| Crystal | Space group | Case | Theory | Remark | Result |
|---|---|---|---|---|---|
| Nb2N | P-31m | Ga solute, Δμ_i ≤ 0 and vacancy E_f ≥ 0 as the only bounds on the rich limits, no limits from other compounds | PBEsol on r²SCAN geometries | the same calculation in r2SCAN missed its lab check | Q (V_Nb mechanism, equilibrium, Nb-rich, from the most stable site) 5.99 eV; N-rich equilibrium activation enthalpy of diffusion via V_Nb, with its most stable site as the zero of energy 4.38 eV |
| NbSi2 | P6_222 | Sc solute, Δμ_i ≤ 0 and vacancy E_f ≥ 0 as the only bounds on the rich limits, no limits from other compounds | optB86b-vdW on r²SCAN geometries | the same calculation in r2SCAN missed its lab check; this route is in doubt | Q (V_Nb mechanism, equilibrium, Nb-rich, from the most stable site) 8.38 eV; Si-rich equilibrium activation enthalpy of diffusion via V_Nb, with its most stable site as the zero of energy 6.78 eV |
| NbN | P-6m2 | Mn solute, Δμ_i ≤ 0 and vacancy E_f ≥ 0 as the only bounds on the rich limits, no limits from other compounds | PBEsol on r²SCAN geometries | the same calculation in r2SCAN missed its lab check | Q (V_Nb mechanism, equilibrium, Nb-rich, from the most stable site) 6.29 eV; N-rich equilibrium activation enthalpy of diffusion via V_Nb, with its most stable site as the zero of energy 3.63 eV |
| Nb4N3 | I4/mmm | Ag solute, Δμ_i ≤ 0 and vacancy E_f ≥ 0 as the only bounds on the rich limits, no limits from other compounds | optB86b-vdW on r²SCAN geometries | the same calculation in r2SCAN missed its lab check | Q (V_Nb mechanism, equilibrium, Nb-rich, from the most stable site) 5.20 eV; N-rich equilibrium activation enthalpy of diffusion via V_Nb, with its most stable site as the zero of energy 3.19 eV |